Computed values

With HISS, we obtain for a sheet of C3NH5Br (P-1) (1 layer) an E_vac − E_CBM of 2.58 eV.
With r²SCAN+D3(BJ)-ATM, we obtain for the (11-20) surface plane of ZnCdMg2Se4 (P3m1, no. 156) (8.3 Å thick film) an E_vac − E_CBM of 3.57 eV.
Calculations on a 2D form of tellurium trioxide (C2/m, no. 12) (1-layer) with r²SCAN+rVV10 yield an E_vac − E_CBM of 6.18 eV.
Calculations on the (010) surface plane of AlNaSe2 (C2/c, no. 15) (4.4 Å thick film) with HSEsol yield an E_vac − E_CBM of 2.52 eV.
Calculations on the (11-20) surface plane of Zn3Mg2Se4Te (R3m, no. 160) (4.1 Å thick film) with PBEsol yield an E_vac − E_CBM of 3.36 eV.
Calculations on the (100) surface plane of GaIn2P2Sb (I-4m2, no. 119) (10.5 Å thick film) with HSE06 yield an E_vac − E_CBM of 3.91 eV.
Calculations on a 2D form of GaSF (P3m1, no. 156) (number of layers: 2) with PBEsol+D3+SOC (remark: doubtful) yield an E_vac − E_CBM of 3.61 eV.
Calculations on a neutral Cl vacancy in a sheet of Ag2HfCl6 (36-atom cell) with HSE12 yield an E_vac − E_CBM of 4.18 eV.
With LDA, we obtain for a 2D form of ZrHf2S4Se2 (Cm, no. 8) (1-layer) an E_vac − E_CBM of 5.43 eV.
Calculations on the (010) surface of Al5NP3As (Imm2) (7.5 Å film) with PBEsol yield an E_vac − E_CBM of 4.19 eV.
Calculations on the (11-20) surface plane of GaFeCsF6 (P312, no. 149) (5.4 Å thick film) with HISS yield an E_vac − E_CBM of 1.43 eV.
With vdW-DF2, we obtain for the (010) surface plane of SnCdPb3Te5 (Cm, no. 8) (9.0 Å thick film) an E_vac − E_CBM of 4.19 eV.
Calculations on the (010) surface plane of magnesium metatitanate (P-1, no. 2) (9.7 Å thick film) with PBEsol+U yield an E_vac − E_CBM of 3.53 eV.
Calculations on the (110) surface of Ag2ClBr (I-42d) (6.4 Å film) with MS2 yield an E_vac − E_CBM of 4.28 eV.
Calculations on the (001) surface plane of ScAsSe (Pnma, no. 62) (13.6 Å thick film) with LDA yield an E_vac − E_CBM of 4.70 eV.
Calculations on the (11-20) surface plane of Zn4CdS2Se3 (R3m, no. 160) (7.9 Å thick film) with HSE06 yield an E_vac − E_CBM of 3.57 eV.
With TASK, we obtain for a 2D form of ZrSe2Cl2 (C2/m, no. 12) (1-layer) an E_vac − E_CBM of 4.00 eV.
Calculations on the point defect V_Br^× in a sheet of bismuth selenobromide (36-atom supercell) with r2SCAN (remark: doubtful) yield an E_vac − E_CBM of 4.95 eV.
With HISS+SOC, we obtain for a 2D form of BiTe2Br4 (P-1, no. 2) (1-layer) an E_vac − E_CBM of 5.77 eV.
Calculations on the (11-20) surface plane of HgCd4STe4 (R3m, no. 160) (6.8 Å thick film) with HSE06 yield an E_vac − E_CBM of 3.70 eV.
With SCAN, we obtain for the (11-20) surface of Li4SrAs2 (R-3m) (4.4 Å film) an E_vac − E_CBM of 2.16 eV.
Calculations on the (001) surface plane of rock-salt sodium hydride (14.3 Å thick film) with r²SCAN+D3(BJ) yield an E_vac − E_CBM of 0.62 eV.
Calculations on the (100) surface plane of ZnBeS2 (Pna2_1, no. 33) (6.2 Å thick film) with LDA yield an E_vac − E_CBM of 3.42 eV.
Calculations on the (11-20) surface plane of AgRb5As2 (R-3m, no. 166) (8.9 Å thick film) with r²SCAN+rVV10+SOC yield an E_vac − E_CBM of 2.42 eV.